Relaxed structures from a DFT study of these cases:
- a Zn vacancy with added 2 H near the interface of amorphous Al2O3 on ZnO(11-20)
- a Zn vacancy near the interface of amorphous Al2O3 on ZnO(11-20)

They can include metastable forms and reference structures, such as a clean host or a free molecule. Learned potentials proposed many of the starting structures, and made any amorphous part.

A periodic cell (Al50H2O139Zn63, charge +2), relaxed in r2SCAN:
254
Lattice="11.2082 0 0 0 10.4233 0 0 0 24.4161" pbc="T T T"
Zn 7.521 2.695 0.242
O 3.939 7.156 0.519
O 9.657 1.726 0.587
Zn 3.82 5.153 0.618
O 7.551 10.044 0.61
Zn 9.544 10.194 0.591
O 7.54 4.589 0.728
Zn 1.845 2.61 0.785
O 1.857 4.617 0.758
O 9.458 7.275 0.842
Zn 1.986 7.907 0.769
Zn 7.623 7.926 0.822
O 1.997 9.804 0.837
Zn 3.742 0.07 0.926
O 3.77 2.078 0.855
Zn 9.296 5.239 0.925
O 6.697 2.075 2.216
Zn 10.323 2.519 2.245
Zn 6.72 0.125 2.31
O 4.709 4.651 2.306
Zn 6.622 5.202 2.262
Zn 4.812 7.797 2.252
O 4.866 9.788 2.35
O 1.02 1.964 2.394
Zn 4.863 2.683 2.399
O 10.393 4.515 2.375
O 1.114 7.175 2.437
O 6.667 7.2 2.365
Zn 10.467 7.808 2.425
O 10.368 9.766 2.361
Zn 1.014 10.402 2.355
Zn 1.021 5.221 2.461
O 9.455 1.96 3.933
Zn 7.597 2.625 3.854
O 7.565 4.595 3.939
O 3.898 7.221 3.932
O 7.582 9.792 3.938
Zn 3.895 10.406 3.928
O 3.889 1.966 3.979
Zn 2.008 2.574 3.968
O 2.008 4.552 4.013
Zn 3.85 5.242 3.956
Zn 9.441 5.165 3.983
O 9.47 7.146 4.002
Zn 2.028 7.844 4.015
Zn 7.607 7.805 3.966
O 2.018 9.816 4.017
Zn 9.449 10.407 3.957
O 6.687 1.969 5.533
Zn 4.846 2.642 5.548
Zn 10.404 2.569 5.532
O 1.075 1.946 5.606
O 10.412 4.545 5.598
O 4.793 4.608 5.59
Zn 1.058 5.193 5.601
Zn 6.681 5.203 5.554
O 1.084 7.172 5.628
O 6.686 7.18 5.61
Zn 4.83 7.789 5.56
Zn 10.407 7.771 5.595
O 4.832 9.776 5.601
O 10.369 9.755 5.607
Zn 1.002 10.396 5.573
Zn 6.709 10.419 5.572
Zn 3.703 0.091 6.918
Zn 7.644 2.555 7.138
O 9.499 1.907 7.176
O 3.894 1.966 7.201
Zn 2.007 2.627 7.176
O 7.614 4.529 7.165
O 2.031 4.584 7.222
Zn 3.892 5.225 7.217
Zn 9.483 5.154 7.216
O 9.475 7.136 7.221
O 3.927 7.226 7.25
Zn 2.025 7.753 7.231
Zn 7.612 7.77 7.224
O 2.001 9.743 7.215
O 7.568 9.754 7.237
Zn 9.462 10.355 7.246
Zn 4.921 2.581 8.742
O 1.129 1.924 8.812
O 6.729 1.883 8.787
Zn 10.435 2.52 8.772
O 4.821 4.529 8.826
O 10.428 4.49 8.829
Zn 1.072 5.131 8.844
Zn 6.7 5.16 8.767
O 1.082 7.114 8.849
Zn 10.423 7.749 8.809
Zn 1.062 10.389 8.793
O 6.709 7.133 8.884
Zn 4.837 7.728 8.894
O 10.444 9.726 8.866
Zn 6.791 10.345 8.925
O 5 9.636 9.58
O 7.642 4.487 10.335
O 9.542 1.829 10.396
Zn 7.687 2.518 10.374
Zn 2.061 2.566 10.38
O 3.87 7.02 10.433
O 9.556 7.058 10.429
O 1.966 9.639 10.428
H 4.144 1.048 10.525
O 4.017 2.013 10.47
O 2.007 4.524 10.474
Zn 3.906 5.062 10.482
Zn 9.519 5.071 10.481
Zn 2.022 7.607 10.453
Zn 7.695 7.713 10.478
O 7.75 9.668 10.462
H 2.917 9.825 10.525
Zn 9.585 10.263 10.578
O 4.926 9.66 11.097
Zn 10.55 2.396 11.945
O 1.236 1.783 12.004
O 6.779 1.809 12.043
Zn 6.803 5.1 12.018
Zn 4.838 7.759 11.971
O 10.514 4.356 12.076
O 4.911 4.512 12.126
Zn 10.433 7.601 12.095
Zn 6.684 10.202 12.092
Zn 1.116 5.143 12.22
O 6.693 7.097 12.23
O 1.212 7.186 12.248
O 10.516 9.581 12.226
Zn 1.161 10.23 12.247
Zn 4.942 2.518 12.284
O 8.016 4.115 13.119
O 2.765 9.43 13.144
O 9.186 6.508 13.197
O 8.016 9.296 13.239
O 2.484 4.22 13.289
O 9.348 1.525 13.398
O 3.615 1.668 13.421
Al 7.79 2.428 13.411
Al 2.079 2.509 13.444
O 3.797 6.821 13.383
Al 4.001 5.064 13.644
Al 7.824 7.573 13.572
Al 2.334 7.777 13.552
Al 9.654 4.829 13.655
Al 9.602 9.941 13.912
Al 3.765 0.076 14.158
O 5.471 10.085 14.19
O 0.634 2.876 14.347
O 0.228 5.538 14.346
O 11.194 0.272 14.571
O 6.798 1.972 14.777
Al 10.435 1.96 14.829
O 4.911 4.161 14.843
O 9.982 8.343 14.817
O 9.544 3.681 15.065
O 1.417 8.139 15.067
Al 11.19 7.071 15.155
Al 6.796 0.213 15.262
O 7.521 7.356 15.323
Al 1.289 4.318 15.366
O 8.583 10.399 15.492
O 2.649 0.263 15.619
O 2.786 5.531 15.627
Al 1.035 9.847 15.709
Al 6.191 3.205 15.922
O 2.461 3.003 16.002
O 6.866 4.863 16.233
Al 3.801 4.12 16.283
O 4.967 7.715 16.287
Al 8.996 7.802 16.257
Al 6.318 6.541 16.415
O 10.184 1.805 16.585
O 10.321 6.669 16.628
Al 9.95 3.555 16.798
O 6.304 0.038 16.948
Al 3.198 1.546 16.929
O 4.709 2.631 16.897
O 0.321 4.383 16.878
Al 3.452 6.728 16.956
Al 9.47 0.188 17.08
O 11.157 9.749 17.185
O 7.309 2.739 17.311
O 4.54 5.355 17.464
Al 5.032 9.113 17.626
O 1.745 6.791 17.7
O 8.757 8.809 17.661
O 3.931 0.055 17.858
Al 7.423 4.576 17.904
Al 0.177 5.905 17.993
O 7.21 6.61 17.978
O 9.185 4.441 18.148
Al 7.001 1.237 18.165
O 2.135 1.565 18.443
O 3.894 7.872 18.394
O 8.659 0.738 18.587
O 2.791 4.128 18.885
Al 7.618 8.108 18.859
Al 11.118 9.027 18.852
Al 1.321 3.038 19.115
Al 4.504 4.513 19.062
O 10.696 7.303 19.116
Al 2.373 7.629 19.138
O 6.172 9.138 19.104
Al 2.835 0.121 19.224
O 6.26 4.171 19.21
O 10.855 2.382 19.339
O 1.646 9.221 19.294
O 0.395 4.742 19.406
Al 9.967 3.947 19.745
O 6.279 1.474 19.866
Al 9.675 1.258 20.075
O 10.388 9.949 20.169
O 8.642 2.773 20.303
Al 5.741 10.265 20.439
Al 6.966 3.126 20.498
O 2.184 6.628 20.485
O 8.162 7.738 20.484
Al 9.804 6.961 20.643
Al 2.322 4.792 20.688
O 3.934 10.292 20.659
O 4.191 4.73 20.801
O 1.757 3.025 20.883
O 9.479 5.231 20.9
O 6.876 4.368 21.792
O 11.038 7.648 21.761
O 6.647 9.652 21.83
Al 10.876 9.91 21.949
O 1.386 0.143 22.016
O 10.136 1.162 21.96
Al 5.291 5.072 22.119
O 5.463 6.834 22.142
Al 1.606 7.093 22.142
Al 7.105 7.781 22.11
Al 1.642 1.949 22.215
Al 3.144 10.101 22.341
O 1.824 5.269 22.373
Al 8.648 4.932 22.492
O 2.938 8.263 22.535
O 3.299 1.562 22.73
O 8.481 6.784 22.771
O 8.782 3.296 23.112
Al 10.11 2.249 23.367
Al 4.582 7.91 23.407
O 10.157 9.217 23.442
O 0.668 2.737 23.509
O 4.629 4.163 23.516
O 6.123 1.564 23.64
O 10.296 5.317 23.596
Al 10.216 7.359 23.554
O 4.518 9.799 23.583
Al 6.363 10.154 23.608
Al 4.551 2.386 23.679
Al 0.838 5.089 23.78
O 6.396 8.242 23.802
O 0.868 6.989 23.916

A periodic cell (Al50H2O139Zn63), relaxed in r2SCAN:
254
Lattice="11.2082 0 0 0 10.4233 0 0 0 24.4161" pbc="T T T"
Zn 7.529 2.708 0.254
O 3.94 7.17 0.513
O 9.657 1.74 0.585
Zn 3.822 5.17 0.621
O 7.557 10.064 0.593
Zn 9.549 10.208 0.59
O 7.54 4.625 0.685
O 3.778 2.089 0.847
Zn 1.859 2.628 0.787
O 1.862 4.632 0.756
O 9.466 7.294 0.84
Zn 1.992 7.928 0.774
Zn 7.631 7.948 0.822
O 1.993 9.829 0.791
Zn 3.738 0.084 0.943
Zn 9.296 5.262 0.938
O 6.719 2.094 2.176
Zn 10.338 2.528 2.248
Zn 6.632 5.213 2.245
Zn 6.725 0.141 2.302
O 4.726 4.656 2.282
O 6.677 7.21 2.349
Zn 4.823 7.814 2.255
O 4.874 9.803 2.338
O 10.379 9.777 2.337
Zn 1.028 10.408 2.344
O 1.029 1.971 2.378
Zn 4.879 2.692 2.397
O 10.401 4.526 2.359
O 1.122 7.187 2.422
Zn 10.478 7.823 2.432
Zn 1.026 5.236 2.47
Zn 7.606 2.626 3.846
O 3.902 1.964 3.938
O 9.463 1.962 3.911
O 7.577 4.598 3.903
Zn 3.866 5.234 3.949
O 3.907 7.21 3.898
O 7.602 9.791 3.892
Zn 2.026 2.571 3.965
O 2.021 4.55 3.99
Zn 9.45 5.168 3.988
O 9.48 7.148 3.987
Zn 2.043 7.84 4.019
Zn 7.617 7.807 3.964
O 2.026 9.807 3.967
Zn 3.902 10.404 3.963
Zn 9.469 10.41 3.954
O 6.702 1.95 5.489
Zn 10.422 2.557 5.526
O 4.814 4.559 5.534
Zn 6.682 5.183 5.539
Zn 4.836 7.79 5.547
Zn 6.702 10.396 5.54
O 1.082 1.936 5.565
Zn 4.839 2.582 5.561
O 10.426 4.534 5.57
Zn 1.079 5.168 5.609
O 1.094 7.145 5.598
O 6.697 7.161 5.583
Zn 10.431 7.769 5.593
O 10.416 9.747 5.555
O 4.834 9.765 5.57
Zn 1.068 10.385 5.582
O 9.504 1.899 7.143
Zn 7.645 2.538 7.115
O 7.643 4.514 7.121
O 7.641 9.722 7.135
O 3.91 1.921 7.163
Zn 2.035 2.542 7.174
O 2.03 4.515 7.196
Zn 3.89 5.148 7.174
Zn 9.51 5.133 7.212
O 3.907 7.133 7.156
O 9.51 7.111 7.203
Zn 2.032 7.748 7.223
Zn 7.649 7.748 7.2
O 2.019 9.722 7.17
Zn 9.514 10.345 7.208
Zn 3.85 10.384 7.152
O 6.742 1.861 8.74
O 4.864 4.516 8.75
Zn 6.72 5.122 8.741
O 4.89 9.659 8.707
O 1.105 1.881 8.774
Zn 4.878 2.51 8.783
Zn 10.447 2.484 8.761
O 10.438 4.461 8.812
Zn 1.101 5.095 8.839
O 1.118 7.067 8.826
O 6.741 7.106 8.845
Zn 4.845 7.617 8.807
Zn 10.479 7.732 8.802
O 10.433 9.702 8.818
Zn 1.126 10.318 8.839
Zn 6.808 10.319 8.803
H 4.534 9.897 9.587
Zn 2.14 2.461 10.322
Zn 7.668 2.474 10.345
O 7.67 4.451 10.308
O 9.524 1.794 10.373
O 4.005 2.14 10.427
Zn 3.91 4.937 10.427
O 3.93 6.939 10.383
O 9.572 7.044 10.414
Zn 2.132 7.724 10.393
O 1.967 9.613 10.382
O 7.708 9.65 10.382
O 1.992 4.486 10.46
Zn 9.542 5.053 10.466
Zn 7.703 7.69 10.454
Zn 9.581 10.221 10.531
O 5.031 9.481 11.467
H 4.188 9.888 11.714
Zn 10.538 2.374 11.907
O 1.201 1.785 11.97
O 6.789 1.796 12.047
Zn 6.812 5.042 11.986
Zn 4.878 7.6 11.986
Zn 1.228 10.199 12.037
Zn 4.869 2.406 12.103
O 10.534 4.341 12.066
O 4.932 4.493 12.119
Zn 10.492 7.616 12.052
Zn 6.731 10.204 12.071
Zn 1.155 5.148 12.155
O 6.764 7.031 12.219
O 1.242 7.173 12.241
O 10.506 9.597 12.214
O 8.04 4.114 13.119
O 9.255 6.519 13.208
O 8.018 9.287 13.225
O 2.749 9.453 13.2
O 2.474 4.219 13.313
O 9.337 1.526 13.409
O 3.594 1.669 13.442
Al 7.778 2.43 13.409
Al 2.056 2.502 13.372
O 3.791 6.78 13.412
Al 2.344 7.782 13.543
Al 9.689 4.826 13.636
Al 4.025 5.016 13.602
Al 7.867 7.557 13.554
Al 9.604 9.958 13.882
Al 3.726 0.1 14.234
O 0.667 2.851 14.375
O 0.234 5.518 14.356
O 5.394 10.109 14.435
O 11.15 0.279 14.608
O 6.821 1.995 14.811
Al 10.441 1.966 14.828
O 9.99 8.367 14.809
O 4.898 4.176 14.875
O 9.561 3.69 15.058
Al 11.177 7.065 15.118
O 1.41 8.129 15.072
Al 6.773 0.252 15.339
O 7.546 7.358 15.319
Al 1.3 4.314 15.366
O 8.556 10.375 15.515
O 2.598 0.282 15.682
O 2.763 5.537 15.686
Al 1.009 9.838 15.697
Al 6.177 3.223 15.93
O 2.443 3.026 16.1
O 6.864 4.877 16.243
Al 9.012 7.854 16.241
Al 3.79 4.137 16.305
O 4.983 7.716 16.323
Al 6.342 6.561 16.408
O 10.157 1.824 16.593
O 10.323 6.698 16.62
Al 9.939 3.577 16.787
O 4.71 2.646 16.928
O 0.308 4.397 16.885
O 6.332 0.066 17.04
Al 3.181 1.564 16.956
Al 3.446 6.732 16.97
Al 9.463 0.206 17.078
O 11.139 9.758 17.198
O 7.306 2.768 17.337
O 4.53 5.361 17.499
Al 5.034 9.128 17.639
O 1.735 6.805 17.724
O 8.749 8.807 17.683
O 3.935 0.071 17.882
Al 7.412 4.597 17.916
Al 0.168 5.918 17.978
O 7.197 6.603 18
Al 7.018 1.274 18.201
O 9.179 4.457 18.155
O 3.877 7.897 18.404
O 2.137 1.574 18.492
O 8.671 0.752 18.605
O 2.783 4.143 18.926
Al 7.609 8.103 18.867
Al 11.104 9.034 18.853
Al 1.316 3.057 19.126
Al 4.502 4.514 19.076
O 10.687 7.312 19.123
Al 2.361 7.64 19.148
O 6.157 9.113 19.139
Al 2.833 0.12 19.238
O 6.259 4.181 19.237
O 1.632 9.23 19.316
O 10.855 2.397 19.354
O 0.384 4.761 19.411
Al 9.964 3.962 19.745
O 6.285 1.485 19.9
Al 9.679 1.27 20.081
O 10.385 9.957 20.181
O 8.642 2.785 20.312
Al 5.739 10.267 20.446
Al 6.969 3.14 20.52
O 2.19 6.642 20.499
O 8.162 7.741 20.494
Al 9.803 6.965 20.646
Al 2.323 4.804 20.699
O 3.934 10.296 20.675
O 4.193 4.738 20.819
O 1.738 3.048 20.903
O 9.473 5.239 20.913
O 6.88 4.386 21.811
O 11.038 7.649 21.766
O 6.654 9.662 21.835
O 1.385 0.156 22.023
O 10.141 1.176 21.966
Al 10.877 9.926 21.95
Al 5.294 5.088 22.13
O 5.463 6.849 22.145
Al 7.108 7.794 22.114
Al 1.639 1.961 22.222
Al 1.607 7.105 22.15
O 1.828 5.284 22.385
Al 3.143 10.114 22.354
Al 8.648 4.946 22.512
O 2.938 8.276 22.541
O 3.299 1.578 22.726
O 8.481 6.799 22.782
O 8.786 3.302 23.108
Al 10.114 2.262 23.372
Al 4.584 7.927 23.41
O 10.156 9.23 23.437
O 0.669 2.745 23.517
O 4.63 4.175 23.518
O 6.126 1.58 23.62
O 10.298 5.329 23.6
Al 10.218 7.372 23.556
O 4.521 9.814 23.582
Al 6.364 10.17 23.605
Al 4.555 2.398 23.676
Al 0.838 5.11 23.79
O 6.395 8.255 23.805
O 0.868 7.006 23.919

A periodic cell (Al50H2O139Zn63), relaxed in r2SCAN:
254
Lattice="11.2082 0 0 0 10.4233 0 0 0 24.4161" pbc="T T T"
Zn 7.505 2.722 0.25
O 3.936 7.177 0.518
O 9.693 1.741 0.593
Zn 3.822 5.176 0.613
O 7.56 10.067 0.581
Zn 9.557 10.211 0.592
O 7.536 4.634 0.695
O 3.78 2.094 0.849
Zn 1.862 2.632 0.798
O 1.863 4.631 0.755
O 9.466 7.291 0.839
Zn 1.98 7.925 0.767
Zn 7.631 7.945 0.805
O 1.996 9.825 0.823
Zn 3.742 0.085 0.944
Zn 9.299 5.257 0.934
O 6.729 2.102 2.18
Zn 6.737 0.145 2.294
Zn 10.351 2.534 2.258
O 4.726 4.666 2.281
Zn 6.633 5.23 2.252
Zn 4.825 7.827 2.251
O 10.386 9.784 2.348
O 1.045 1.98 2.4
Zn 4.886 2.7 2.394
O 10.407 4.533 2.364
O 1.127 7.195 2.438
O 6.682 7.227 2.351
Zn 10.48 7.827 2.426
O 4.881 9.817 2.351
Zn 1.037 10.414 2.37
Zn 1.034 5.242 2.467
Zn 7.625 2.641 3.843
O 3.918 1.98 3.947
O 9.484 1.976 3.934
O 7.589 4.613 3.906
Zn 3.873 5.251 3.947
O 3.919 7.229 3.909
O 7.619 9.81 3.894
Zn 2.039 2.585 3.99
O 2.028 4.566 4.001
Zn 9.464 5.182 3.993
O 9.493 7.164 3.999
Zn 7.629 7.824 3.959
Zn 2.052 7.853 4.028
O 2.045 9.823 4
Zn 3.923 10.42 3.982
Zn 9.489 10.422 3.97
O 6.726 1.974 5.496
Zn 10.447 2.573 5.547
O 4.825 4.588 5.54
Zn 6.697 5.208 5.538
Zn 6.725 10.421 5.538
O 1.113 1.961 5.614
Zn 4.861 2.609 5.559
O 10.443 4.552 5.579
Zn 1.095 5.19 5.622
O 1.116 7.171 5.628
O 6.71 7.186 5.585
Zn 4.849 7.813 5.551
Zn 10.45 7.79 5.597
O 4.853 9.791 5.609
O 10.451 9.771 5.578
Zn 1.107 10.409 5.617
Zn 7.679 2.567 7.115
O 7.661 4.542 7.119
O 7.677 9.744 7.13
Zn 3.898 0 7.203
O 9.541 1.919 7.178
O 3.932 1.953 7.16
Zn 2.062 2.58 7.232
O 2.045 4.556 7.222
Zn 3.908 5.185 7.176
Zn 9.529 5.156 7.22
O 9.528 7.137 7.211
O 3.926 7.175 7.178
Zn 7.663 7.767 7.203
O 2.059 9.755 7.232
Zn 9.549 10.365 7.23
Zn 2.048 7.772 7.253
O 6.774 1.905 8.742
Zn 6.739 5.141 8.743
Zn 4.899 2.549 8.782
Zn 10.474 2.515 8.806
O 10.459 4.491 8.821
O 4.871 4.553 8.761
O 6.748 7.126 8.84
Zn 4.868 7.672 8.819
Zn 10.469 7.74 8.824
O 4.928 9.715 8.809
Zn 1.11 10.401 8.82
Zn 6.859 10.373 8.785
O 1.146 1.931 8.857
Zn 1.114 5.119 8.868
O 1.131 7.116 8.874
O 10.482 9.718 8.855
H 4.671 10.008 9.709
O 3.981 2.022 10.348
O 7.684 4.462 10.3
O 7.729 9.65 10.349
O 9.591 1.808 10.426
Zn 7.727 2.485 10.361
Zn 3.918 5.035 10.412
O 3.938 7.04 10.402
O 9.565 7.042 10.416
Zn 2.146 2.501 10.488
O 2.018 4.525 10.49
Zn 9.552 5.05 10.49
Zn 2.084 7.626 10.499
Zn 7.698 7.687 10.473
O 1.971 9.65 10.46
H 2.865 9.991 10.634
Zn 9.587 10.239 10.567
O 4.895 9.684 11.767
O 6.803 1.788 12.003
Zn 4.881 2.418 11.985
Zn 10.635 2.353 11.998
Zn 6.81 5.047 11.978
Zn 4.864 7.742 12.011
Zn 6.759 10.165 12.038
O 1.3 1.761 12.142
O 10.522 4.324 12.076
O 4.923 4.48 12.054
Zn 10.454 7.568 12.09
Zn 1.154 5.058 12.229
O 6.72 7.028 12.201
O 10.508 9.551 12.21
O 1.214 7.127 12.253
Zn 1.126 10.243 12.331
O 8.01 4.091 13.112
O 8.066 9.216 13.147
O 9.203 6.475 13.195
O 2.665 9.385 13.198
O 3.737 1.576 13.349
Al 4.188 10.291 13.334
O 9.304 1.507 13.402
Al 7.746 2.407 13.395
O 2.484 4.155 13.372
O 3.766 6.756 13.381
Al 4.033 4.996 13.54
Al 9.648 4.793 13.645
Al 7.824 7.524 13.558
Al 2.307 7.731 13.591
Al 2.201 2.388 13.749
Al 9.561 9.907 13.9
O 5.558 9.966 14.336
O 0.577 2.85 14.355
O 0.199 5.519 14.352
O 11.099 0.227 14.578
Al 10.391 1.926 14.831
O 6.777 1.986 14.796
O 4.914 4.221 14.842
O 9.924 8.31 14.837
O 9.516 3.683 15.082
O 1.357 8.098 15.09
Al 11.137 7.047 15.154
Al 6.763 0.246 15.333
Al 1.266 4.324 15.31
O 7.487 7.301 15.312
O 8.531 10.367 15.488
O 2.706 5.54 15.72
Al 0.969 9.835 15.723
O 2.387 0.357 15.765
O 2.518 2.976 15.761
Al 6.154 3.21 15.927
Al 3.776 4.154 16.239
O 6.86 4.846 16.243
O 4.947 7.712 16.315
Al 8.943 7.764 16.263
Al 6.269 6.51 16.418
O 10.124 1.785 16.594
O 10.28 6.628 16.639
Al 9.955 3.543 16.79
Al 3.152 1.506 16.86
O 4.648 2.689 16.928
O 0.35 4.337 16.892
O 6.306 0.061 17.022
Al 3.411 6.742 16.973
Al 9.416 0.157 17.073
O 11.063 9.714 17.208
O 7.268 2.734 17.337
O 4.54 5.379 17.456
Al 5.004 9.126 17.607
O 1.701 6.821 17.736
O 8.673 8.783 17.655
O 3.935 0.08 17.87
Al 7.411 4.563 17.904
Al 0.159 5.902 17.986
O 7.181 6.575 17.988
O 9.177 4.42 18.148
Al 6.992 1.246 18.202
O 2.139 1.619 18.44
O 3.855 7.898 18.401
O 8.645 0.723 18.61
O 2.757 4.176 18.871
Al 7.564 8.08 18.86
Al 11.086 9.034 18.865
Al 4.489 4.495 19.023
Al 1.301 3.065 19.099
O 10.659 7.312 19.127
Al 2.341 7.665 19.15
O 6.126 9.107 19.126
Al 2.815 0.156 19.199
O 6.246 4.17 19.222
O 1.614 9.259 19.311
O 10.844 2.389 19.359
O 0.364 4.759 19.418
Al 9.945 3.949 19.748
O 6.262 1.475 19.898
Al 9.659 1.262 20.073
O 10.366 9.953 20.201
O 8.622 2.772 20.313
Al 5.705 10.257 20.431
Al 6.946 3.129 20.506
O 2.172 6.656 20.496
O 8.13 7.727 20.49
Al 9.778 6.957 20.645
Al 2.312 4.817 20.669
O 3.901 10.31 20.662
O 4.18 4.735 20.776
O 1.75 3.051 20.873
O 9.446 5.229 20.91
O 6.857 4.376 21.801
O 11.016 7.616 21.774
O 6.625 9.657 21.825
O 1.369 0.176 22.038
O 10.13 1.191 21.975
Al 10.864 9.949 21.962
Al 5.268 5.085 22.099
O 5.441 6.847 22.143
Al 7.087 7.788 22.107
Al 1.635 1.985 22.209
Al 1.591 7.097 22.151
Al 3.126 10.123 22.343
O 1.826 5.277 22.37
Al 8.621 4.941 22.507
O 2.917 8.283 22.544
O 3.287 1.589 22.727
O 8.459 6.793 22.785
O 8.763 3.302 23.124
Al 10.109 2.279 23.377
Al 4.567 7.931 23.406
O 10.16 9.225 23.44
O 0.666 2.797 23.502
O 4.613 4.179 23.502
Al 10.218 7.36 23.55
O 6.115 1.582 23.624
O 10.289 5.321 23.594
O 4.506 9.82 23.579
Al 6.353 10.172 23.596
Al 4.545 2.404 23.671
Al 0.832 5.069 23.771
O 6.38 8.258 23.802
O 0.866 6.987 23.923
